DFT results

| Crystal | Symmetry | Method | Mean distance from the Hg site to its 2 nearest neighbours [Å] |
|---|---|---|---|
| Na6HgSn2 | C2/m | DFT-r2SCAN | 2.746 |
| FrHgCu2S2 | C2/m | DFT-PBEsol | 2.633 |